First-principles data

Calculations on TiBa₃S₄O [R3m, no. 160] with DFT-PBEsol yield a bulk modulus of 40 GPa.

With DFT-PBEsol, we obtain for ordered Ba₀.₅Sr₁.₅MgSb₁.₅As₀.₅ [Cm, no. 8] a bulk modulus of 36 GPa.

With rVV10, we obtain for Ga6Se5S [P3m1] a bulk modulus of 32 GPa.

With DFT-HSE06, we obtain for Ba₂Zn₂SiPb [P-6m2, no. 187] a bulk modulus of 39 GPa.

With DFT-HSE06, we obtain for ordered Ba₂Zn₀.₅Cd₀.₅ [Cmmm, no. 65] a bulk modulus of 14 GPa.

Calculations on Al₄Rh₃Cu [Im-3m, no. 229] with PET-OMat-S (machine-learned potential) yield a bulk modulus of 169 GPa.

Calculations on AlGaInBSb₄ [Pm, no. 6] with PET-OMat-S (machine-learned potential) yield a bulk modulus of 50 GPa.

Calculations on ordered RhAsSe₀.₂₅S₀.₇₅ [R3, no. 146] with DFT-PBEsol yield a bulk modulus of 162 GPa.

Calculations on Cu₂SiSTeSe [P2₁, no. 4] with DFT-PBEsol yield a bulk modulus of 74 GPa.

Calculations on SrPd2Au [R-3m] with DFT-PBEsol yield a bulk modulus of 60 GPa.

Calculations on Pt₄LaBa [F-43m, no. 216] with DFT-PBEsol yield a bulk modulus of 145 GPa.

Calculations on ScBa₂O₃F [P4/nmm, no. 129] with DFT-PBEsol yield a bulk modulus of 93 GPa.

Calculations on CuYP [P-6m2, no. 187] with DFT-HSE06 yield a bulk modulus of 112 GPa.

Calculations on MoIrGe [F-43m] with PET-MAD-S 1.6 (machine-learned potential) yield a bulk modulus of 167 GPa.

With MACE-MPA-0+D3(BJ) (machine-learned potential), we obtain for ordered NaSn₀.₅Ge₀.₅Br₃ [R3, no. 146] a bulk modulus of 24 GPa.

Calculations on Au₃PdHf₂ [P4mm, no. 99] with DFT-PBEsol yield a bulk modulus of 182 GPa.

Calculations on Zn₃SeTe₂ [Cc, no. 9] with DFT-PBEsol yield a bulk modulus of 55 GPa.

Calculations on AuK₄Cl₃ [Pm-3m, no. 221] with MACE-MPA-0 (machine-learned potential) yield a bulk modulus of 18 GPa.

With DFT-PBEsol, we obtain for PtLaSb [P6₃mc, no. 186] a bulk modulus of 95 GPa.

With DFT-PBEsol, we obtain for NaLuSSe [R-3m, no. 166] a bulk modulus of 51 GPa.

Calculations on beta-ZrBaP₂O₈ with DFT-PBEsol yield a bulk modulus of 70 GPa.

Calculations on chalcopyrite MgSiAs2 [I-42d] with DFT-PBEsol yield a bulk modulus of 63 GPa.

With MACE-MPA-0 (machine-learned potential), we obtain for TlZnSr₄ [P4/mmm, no. 123] a bulk modulus of 21 GPa.

Calculations on InGa2PAs2 [Cm] with DFT-PBEsol yield a bulk modulus of 68 GPa.

Calculations on Ag2TeO4 [Fddd] with MACE-MPA-0 (machine-learned potential) (remark: doubtful: it relaxed to a cell whose proportions differ from the given one's by over 8%) yield a bulk modulus of 38 GPa.

Calculations on ordered PbS₀.₈Se₀.₂ [I4/mmm, no. 139] with PET-OMAD-S (machine-learned potential) yield a bulk modulus of 53 GPa.

With SevenNet-0 (machine-learned potential), we obtain for SnCdPb₂Te₄ [P2/m, no. 10] a bulk modulus of 38 GPa.

With DFT-PBEsol, we obtain for Al₄PtRh₃ [Pmmm, no. 47] a bulk modulus of 210 GPa.

With PET-OMat-S+D3(BJ) (machine-learned potential), we obtain for ZnMg₃RbPAs₂ [Pmm2, no. 25] a bulk modulus of 35 GPa.

Calculations on BaSrCuGa [R3m] with DFT-PBEsol yield a bulk modulus of 17 GPa.

Calculations on GeIn2Te4 [R-3m] with DFT (LDA) yield a bulk modulus of 37 GPa.

With DFT-PBEsol, we obtain for GaCsBr₃ [P-1, no. 2] a bulk modulus of 7 GPa.